Calculations on KLi2Ba3Cu2Po2Te6 (space group Cmm2) (wavelength: 633, thickness: 10) with r2SCAN meta-GGA yield a lowest plasma energy Ep over electric-field directions of 0.03 eV, a ratio of the two largest principal plasma energies (smaller/larger) of 0.99, a photon-energy span of the optically clear window above the lowest-lying plasmon mode of 0.00 eV, a spectral reflectance at 633 nm of 30 %, a localised surface plasmon Q factor (−ε1/ε2) for 633 nm light of 0.00 and a L* of 48.
Calculations on orthorhombic CaNpO4 (space group #65) (temperature: 300) with Boltzmann equation in PET-OMat, on a structure that the potential relaxed and DFT didn't yield a relative weight of the Wigner coherence term in κ_lat at 300 K (BTE with an ML interatomic potential) of 2.00 %, a four-phonon scattering fraction for heat-carrying phonons at 300 K (BTE, MLIP) of 6.0 %, a thermal-conductivity-weighted median phonon mean free path at 300 K from the BTE with a machine-learning interatomic potential of 23.5 nm, a lattice thermal conductivity along the a axis at 300 K from the Boltzmann transport equation with a machine learning interatomic potential of 4.27 W/mK, a b-axis lattice thermal conductivity at 300 K (machine-learned interatomic potential, phonon BTE) of 6.52 W/mK and a phonon thermal conductivity along the c axis at 300 K from the BTE with an ML potential of 15.31 W/mK.